Computed values

PBEsol on HSE06 geometries predicts that a substitutional magnesium impurity at the zinc site neighboring a substitutional copper impurity at the zinc site in ZnO (charge +1, spin 1, about C1 symmetry, nucleus: Mg with 4 O at 1.95 to 1.97 Å, part of the defect, 3.29 Å from the atom with the most spin) has a ²⁵Mg quadrupolar coupling constant CQ of 2.26 MHz and a net unpaired spin inside the atomic Voronoi polyhedron of 0.000 electrons.
HSE06 gives a nitrogen-site vacancy neighboring a substitutional magnesium impurity at the boron site in BN in F-43m, no. 216 (charge -1, spin 1/2, about Cs symmetry, nucleus: Mg with 3 N at 1.93 to 1.95 Å, part of the defect, 2.28 Å from the atom with the most spin) a ²⁵Mg quadrupolar coupling constant CQ of -12.5 MHz, an asymmetry parameter η of 0.80, a net unpaired spin inside the atomic Voronoi polyhedron of 0.083 electrons, a net p-electron spin within the atom's projector augmented-wave sphere of 0.016 electrons and an atomic d spin population ρd (PAW sphere) of 0.015 electrons.
DD-PBE0 on HSE06 geometries gives Mg on Zr's site next to Nb on Zr's site in monoclinic ZrO2 in P21/c (charge -2, spin 1/2, about C1 symmetry, nucleus: Mg with 6 O at 2.04 to 2.28 Å, part of the defect, 3.16 Å from the atom with the most spin) a ²⁵Mg quadrupolar coupling constant CQ of 3.53 MHz and a net unpaired spin inside the atomic Voronoi polyhedron of 0.001 electrons.
DD-PBE0 on HSE06 geometries gives an oxygen-site vacancy neighboring a substitutional nitrogen impurity at the oxygen site in MgO (charge +2, spin 1/2, about C2 symmetry, nucleus: Mg with 5 O at 2.03 to 2.11 Å and 1 N at 2.19 Å, 2.19 Å from the atom with the most spin, mean of 2 alike) a ²⁵Mg quadrupolar coupling constant CQ of 3.21 MHz and a net unpaired spin inside the atomic Voronoi polyhedron of 0.038 electrons.
r2SCAN on HSE06 geometries gives a substitutional magnesium impurity at the gallium site neighboring a substitutional cadmium impurity at the gallium site in GaN (charge 0, spin 1, about Cs symmetry, nucleus: Mg with 4 N at 2.02 to 2.06 Å, part of the defect, 2.06 Å from the atom with the most spin) a ²⁵Mg quadrupolar coupling constant CQ of 6.67 MHz and a net unpaired spin inside the atomic Voronoi polyhedron of 0.001 electrons.
r2SCAN on HSE06 geometries gives an interstitial lithium atom neighboring a substitutional magnesium impurity at the hafnium site in monoclinic HfO2 (charge 0, spin 1/2, about C1 symmetry, nucleus: Mg with 6 O at 2.01 to 2.27 Å and 1 Li at 2.35 Å, part of the defect, 2.26 Å from the atom with the most spin) (remark: this charge is never the stable one) a ²⁵Mg quadrupolar coupling constant CQ of 6.62 MHz and a net unpaired spin inside the atomic Voronoi polyhedron of -0.004 electrons.
HSE06 gives a silicon antisite on the carbon site neighboring a substitutional magnesium impurity at the silicon site in 4H-SiC (4H polytype, charge +1, spin 1/2, on the hexagonal site of Si and the quasi-cubic site of C, about Cs symmetry, nucleus: Mg with 6 C at 1.97 to 2.59 Å and 5 Si at 2.32 to 2.54 Å, part of the defect, 2.46 Å from the atom with the most spin) (remark: this charge is never the stable one) a ²⁵Mg quadrupolar coupling constant CQ of -10.3 MHz, an asymmetry parameter η of 0.63, a net unpaired spin inside the atomic Voronoi polyhedron of 0.004 electrons, a net p-electron spin within the atom's projector augmented-wave sphere of 0.001 electrons and an atomic d spin population ρd (PAW sphere) of 0.001 electrons.
r2SCAN on HSE06 geometries predicts that a substitutional magnesium impurity at the gallium site neighboring a substitutional indium impurity at the gallium site in beta-Ga2O3 in C2/m, no. 12 (charge 0, spin 1/2, on the Ga site with 6 O at a mean 2.00 Å and the Ga site with 6 O at a mean 2.00 Å, about C1 symmetry, nucleus: Mg with 6 O at 1.97 to 2.16 Å, part of the defect, 2.13 Å from the atom with the most spin) has a ²⁵Mg quadrupolar coupling constant CQ of 6.04 MHz and a net unpaired spin inside the atomic Voronoi polyhedron of -0.005 electrons.
HSE06 predicts that a substitutional magnesium impurity at the aluminum site neighboring a substitutional hafnium impurity at the aluminum site in alpha-Al2O3 (charge +1, spin 1/2, about C1 symmetry, nucleus: Mg with 6 O at 1.89 to 2.36 Å, part of the defect, 2.36 Å from the atom with the most spin) has a ²⁵Mg quadrupolar coupling constant CQ of 10.8 MHz, an asymmetry parameter η of 0.60, a net unpaired spin inside the atomic Voronoi polyhedron of 0.005 electrons, a s contribution to the site's PAW-sphere spin magnetisation of -0.001 electrons and an atomic d spin population ρd (PAW sphere) of 0.001 electrons.
HSE06 predicts that a substitutional zirconium impurity at the aluminum site neighboring a substitutional magnesium impurity at the aluminum site in AlN (charge -1, spin 1/2, about Cs symmetry, nucleus: Mg with 4 N at 2.00 to 2.07 Å, part of the defect, 2.94 Å from the atom with the most spin) has a ²⁵Mg quadrupolar coupling constant CQ of 7.51 MHz, an asymmetry parameter η of 0.85, a net unpaired spin inside the atomic Voronoi polyhedron of 0.020 electrons, a net p-electron spin within the atom's projector augmented-wave sphere of 0.001 electrons and an atomic d spin population ρd (PAW sphere) of 0.001 electrons.